Computed values

When a surface Si atom (bonded to 3 N, and to S of the adsorbate; 0.3 Å below the adsorbate-free surface's top heavy atom) beside reacted EtSH (split into C2H5S (on N and Si) and H (on Si)) on bare β-Si3N4 (0001) surface (surface coverage 0.67 nm⁻²) is calculated with r2SCAN on r2SCAN+rVV10 geometries (remark: the surface is metastable, as it has a lower form; other products may be lower), the ground-state q_Bader(Si) is 2.92 e and the Bader charge on Si in the core-hole state, including the charge of the hole is 2.57 e.
When the (Ge_{Si}–O_{C}) defect complex in 4H-silicon carbide [#186] (4H polytype, charge 0, on the Si site with 4 C at 1.89 to 1.90 Å and the C site with 4 Si at 1.89 Å) is calculated with r2SCAN meta-GGA, the q_Bader(Si) for one atom 2.2 Å from the defect center is 2.23 e, the average Bader charge of 2 Si atoms 2.3 Å from the defect center is 2.88 e, the q_Bader(C) for one atom 2.4 Å from the defect center is -2.44 e, the average Bader charge of 2 C atoms 2.8 Å from the defect center is -2.49 e, the average Bader charge of 4 C atoms 3.1 Å from the defect center is -2.77 e and the q_Bader(Si) for one atom 3.1 Å from the defect center is 2.77 e.